Simulation summary

Compound & Functional & Remark & Activation barrier from the adsorbed reactant [eV] \\
\hline
SiI$_2$OH(ads) → SiIOH(ads) + I(ads) on Si-terminated tetragonal MoSi$_2$(112) & rev-vdW-DF2 & this method missed its lab check & 0.14 \\